Computed values

r2SCAN+rVV10 run on SiAsSe in Pnna, 600 K finished: κL ∥ a (within one 100 nm grain) = 2.8 W m⁻¹ K⁻¹, intragrain lattice thermal conductivity along b for a grain size of 100 nm = 2.9 W m⁻¹ K⁻¹, c-axis lattice thermal conductivity of a single 100 nm grain = 0.37 W m⁻¹ K⁻¹
r2SCAN run on SrRuSbO₆ in P312, 300 K finished: κL ∥ a (within one 100 nm grain) = 6.8 W m⁻¹ K⁻¹, intragrain lattice thermal conductivity along b for a grain size of 100 nm = 6.8 W m⁻¹ K⁻¹, c-axis lattice thermal conductivity of a single 100 nm grain = 2.9 W m⁻¹ K⁻¹
r2SCAN+U run on CrSnO₂ in P6₃/mmc, 600 K (remark: metallic, and in good metals electrons carry most of the heat; the lattice part leaves out scattering by electrons, so may be too high) finished: κL ∥ a (within one 100 nm grain) = 11 W m⁻¹ K⁻¹, intragrain lattice thermal conductivity along b for a grain size of 100 nm = 11 W m⁻¹ K⁻¹, c-axis lattice thermal conductivity of a single 100 nm grain = 3.0 W m⁻¹ K⁻¹
r2SCAN run on Ca2ZrTiSi2O10 in P-1, at 600 K finished: κL ∥ a (within one 100 nm grain) = 2.1 W m⁻¹ K⁻¹, intragrain lattice thermal conductivity along b for a grain size of 100 nm = 2.2 W m⁻¹ K⁻¹, c-axis lattice thermal conductivity of a single 100 nm grain = 2.0 W m⁻¹ K⁻¹
r2SCAN run on CaAlO(BO₃) in Ccc2, 300 K finished: κL ∥ a (within one 100 nm grain) = 2.6 W m⁻¹ K⁻¹, intragrain lattice thermal conductivity along b for a grain size of 100 nm = 1.9 W m⁻¹ K⁻¹, c-axis lattice thermal conductivity of a single 100 nm grain = 3.9 W m⁻¹ K⁻¹
r2SCAN+rVV10 run on Nb2NiSe2S4 in C2/m, at 600 K finished: κL ∥ a (within one 100 nm grain) = 0.74 W m⁻¹ K⁻¹, intragrain lattice thermal conductivity along b for a grain size of 100 nm = 10 W m⁻¹ K⁻¹, c-axis lattice thermal conductivity of a single 100 nm grain = 3.0 W m⁻¹ K⁻¹
r2SCAN run on Ca2PdNbO6 in P21/m, at 300 K finished: κL ∥ a (within one 100 nm grain) = 3.8 W m⁻¹ K⁻¹, intragrain lattice thermal conductivity along b for a grain size of 100 nm = 4.5 W m⁻¹ K⁻¹, c-axis lattice thermal conductivity of a single 100 nm grain = 3.3 W m⁻¹ K⁻¹
r2SCAN+U run on Sr₄CrMoO₈ in C2/m, 300 K finished: κL ∥ a (within one 100 nm grain) = 4.2 W m⁻¹ K⁻¹, intragrain lattice thermal conductivity along b for a grain size of 100 nm = 3.3 W m⁻¹ K⁻¹, c-axis lattice thermal conductivity of a single 100 nm grain = 4.1 W m⁻¹ K⁻¹
r2SCAN run on AgZn₂GaSe₄ in I4̄2m, 300 K finished: κL ∥ a (within one 100 nm grain) = 1.9 W m⁻¹ K⁻¹, intragrain lattice thermal conductivity along b for a grain size of 100 nm = 1.9 W m⁻¹ K⁻¹, c-axis lattice thermal conductivity of a single 100 nm grain = 1.7 W m⁻¹ K⁻¹
r2SCAN+rVV10 run on BaSbBr in P2₁/m, 300 K (remark: metallic, and in good metals electrons carry most of the heat; the lattice part leaves out scattering by electrons, so may be too high) finished: κL ∥ a (within one 100 nm grain) = 2.4 W m⁻¹ K⁻¹, intragrain lattice thermal conductivity along b for a grain size of 100 nm = 2.9 W m⁻¹ K⁻¹, c-axis lattice thermal conductivity of a single 100 nm grain = 1.5 W m⁻¹ K⁻¹
r2SCAN+rVV10 run on ordered Ag₃Ta₀.₅Nb₀.₅S₄ in P4̄m2, 300 K finished: κL ∥ a (within one 100 nm grain) = 0.99 W m⁻¹ K⁻¹, intragrain lattice thermal conductivity along b for a grain size of 100 nm = 0.99 W m⁻¹ K⁻¹, c-axis lattice thermal conductivity of a single 100 nm grain = 1.0 W m⁻¹ K⁻¹
r2SCAN+rVV10 run on GeSeS in Pmm2, 600 K finished: κL ∥ a (within one 100 nm grain) = 10 W m⁻¹ K⁻¹, intragrain lattice thermal conductivity along b for a grain size of 100 nm = 7.5 W m⁻¹ K⁻¹, c-axis lattice thermal conductivity of a single 100 nm grain = 0.40 W m⁻¹ K⁻¹
r2SCAN run on PtCrSnO₆ in P4₂nm, 300 K finished: κL ∥ a (within one 100 nm grain) = 12 W m⁻¹ K⁻¹, intragrain lattice thermal conductivity along b for a grain size of 100 nm = 12 W m⁻¹ K⁻¹, c-axis lattice thermal conductivity of a single 100 nm grain = 11 W m⁻¹ K⁻¹
r2SCAN+rVV10 run on Ba₂YScS₅ in Cmc2₁, 600 K finished: κL ∥ a (within one 100 nm grain) = 1.4 W m⁻¹ K⁻¹, intragrain lattice thermal conductivity along b for a grain size of 100 nm = 0.93 W m⁻¹ K⁻¹, c-axis lattice thermal conductivity of a single 100 nm grain = 0.67 W m⁻¹ K⁻¹
r2SCAN+rVV10 run on HoSI in Pmmn, 300 K finished: κL ∥ a (within one 100 nm grain) = 2.8 W m⁻¹ K⁻¹, intragrain lattice thermal conductivity along b for a grain size of 100 nm = 2.5 W m⁻¹ K⁻¹, c-axis lattice thermal conductivity of a single 100 nm grain = 0.34 W m⁻¹ K⁻¹
r2SCAN run on Ba3Sr9Al4O16F4 in P422, at 300 K finished: κL ∥ a (within one 100 nm grain) = 1.8 W m⁻¹ K⁻¹, intragrain lattice thermal conductivity along b for a grain size of 100 nm = 1.8 W m⁻¹ K⁻¹, c-axis lattice thermal conductivity of a single 100 nm grain = 1.6 W m⁻¹ K⁻¹
r2SCAN run on Ba2P2TeO9 in P-1, at 600 K finished: κL ∥ a (within one 100 nm grain) = 0.77 W m⁻¹ K⁻¹, intragrain lattice thermal conductivity along b for a grain size of 100 nm = 0.95 W m⁻¹ K⁻¹, c-axis lattice thermal conductivity of a single 100 nm grain = 0.86 W m⁻¹ K⁻¹
r2SCAN+rVV10 run on Y₂Te₃ in C2/m, 300 K finished: κL ∥ a (within one 100 nm grain) = 2.3 W m⁻¹ K⁻¹, intragrain lattice thermal conductivity along b for a grain size of 100 nm = 2.0 W m⁻¹ K⁻¹, c-axis lattice thermal conductivity of a single 100 nm grain = 1.9 W m⁻¹ K⁻¹
r2SCAN run on SrP2O6 in P21/c, at 300 K finished: κL ∥ a (within one 100 nm grain) = 2.4 W m⁻¹ K⁻¹, intragrain lattice thermal conductivity along b for a grain size of 100 nm = 1.1 W m⁻¹ K⁻¹, c-axis lattice thermal conductivity of a single 100 nm grain = 1.2 W m⁻¹ K⁻¹
r2SCAN+rVV10 run on NbS₂Cl₂ in C2/m, 300 K finished: κL ∥ a (within one 100 nm grain) = 4.8 W m⁻¹ K⁻¹, intragrain lattice thermal conductivity along b for a grain size of 100 nm = 7.1 W m⁻¹ K⁻¹, c-axis lattice thermal conductivity of a single 100 nm grain = 1.2 W m⁻¹ K⁻¹
r2SCAN+U run on GaCrWO₆ in P4₂nm, 600 K finished: κL ∥ a (within one 100 nm grain) = 4.2 W m⁻¹ K⁻¹, intragrain lattice thermal conductivity along b for a grain size of 100 nm = 4.2 W m⁻¹ K⁻¹, c-axis lattice thermal conductivity of a single 100 nm grain = 3.4 W m⁻¹ K⁻¹
r2SCAN run on K3Ca2RuO6 in C2/m, at 600 K finished: κL ∥ a (within one 100 nm grain) = 2.5 W m⁻¹ K⁻¹, intragrain lattice thermal conductivity along b for a grain size of 100 nm = 2.3 W m⁻¹ K⁻¹, c-axis lattice thermal conductivity of a single 100 nm grain = 2.0 W m⁻¹ K⁻¹
r2SCAN+U run on Ba₃Fe₂WO₉ in P3̄m1, 600 K finished: κL ∥ a (within one 100 nm grain) = 2.2 W m⁻¹ K⁻¹, intragrain lattice thermal conductivity along b for a grain size of 100 nm = 2.2 W m⁻¹ K⁻¹, c-axis lattice thermal conductivity of a single 100 nm grain = 2.4 W m⁻¹ K⁻¹
r2SCAN+rVV10 run on RhPS₄ in P1̄, 600 K finished: κL ∥ a (within one 100 nm grain) = 8.1 W m⁻¹ K⁻¹, intragrain lattice thermal conductivity along b for a grain size of 100 nm = 0.56 W m⁻¹ K⁻¹, c-axis lattice thermal conductivity of a single 100 nm grain = 0.73 W m⁻¹ K⁻¹
r2SCAN+U run on orthorhombic perovskite ScCrO₃, 600 K finished: κL ∥ a (within one 100 nm grain) = 3.2 W m⁻¹ K⁻¹, intragrain lattice thermal conductivity along b for a grain size of 100 nm = 2.8 W m⁻¹ K⁻¹, c-axis lattice thermal conductivity of a single 100 nm grain = 2.7 W m⁻¹ K⁻¹
r2SCAN+rVV10 run on PrYbSe₃ in Cmcm, 300 K finished: κL ∥ a (within one 100 nm grain) = 2.5 W m⁻¹ K⁻¹, intragrain lattice thermal conductivity along b for a grain size of 100 nm = 1.1 W m⁻¹ K⁻¹, c-axis lattice thermal conductivity of a single 100 nm grain = 1.4 W m⁻¹ K⁻¹
r2SCAN run on La₃InS₆ in P2₁2₁2, 300 K finished: κL ∥ a (within one 100 nm grain) = 0.99 W m⁻¹ K⁻¹, intragrain lattice thermal conductivity along b for a grain size of 100 nm = 0.86 W m⁻¹ K⁻¹, c-axis lattice thermal conductivity of a single 100 nm grain = 1.9 W m⁻¹ K⁻¹
r2SCAN+rVV10 run on CuInSnSe₄ in I4̄, 300 K finished: κL ∥ a (within one 100 nm grain) = 2.0 W m⁻¹ K⁻¹, intragrain lattice thermal conductivity along b for a grain size of 100 nm = 2.0 W m⁻¹ K⁻¹, c-axis lattice thermal conductivity of a single 100 nm grain = 2.8 W m⁻¹ K⁻¹
r2SCAN+rVV10 run on RbInS₂ in I4/mcm, 300 K finished: κL ∥ a (within one 100 nm grain) = 1.7 W m⁻¹ K⁻¹, intragrain lattice thermal conductivity along b for a grain size of 100 nm = 1.7 W m⁻¹ K⁻¹, c-axis lattice thermal conductivity of a single 100 nm grain = 4.2 W m⁻¹ K⁻¹
r2SCAN+U run on MnFeTi(PO₄)₃ in R3c, 600 K finished: κL ∥ a (within one 100 nm grain) = 1.7 W m⁻¹ K⁻¹, intragrain lattice thermal conductivity along b for a grain size of 100 nm = 1.7 W m⁻¹ K⁻¹, c-axis lattice thermal conductivity of a single 100 nm grain = 1.5 W m⁻¹ K⁻¹
r2SCAN run on Ba2PO3N in Pnma, at 300 K finished: κL ∥ a (within one 100 nm grain) = 1.1 W m⁻¹ K⁻¹, intragrain lattice thermal conductivity along b for a grain size of 100 nm = 1.2 W m⁻¹ K⁻¹, c-axis lattice thermal conductivity of a single 100 nm grain = 0.92 W m⁻¹ K⁻¹
r2SCAN run on LuZnPO in R3̄m, 300 K finished: κL ∥ a (within one 100 nm grain) = 4.8 W m⁻¹ K⁻¹, intragrain lattice thermal conductivity along b for a grain size of 100 nm = 4.8 W m⁻¹ K⁻¹, c-axis lattice thermal conductivity of a single 100 nm grain = 2.2 W m⁻¹ K⁻¹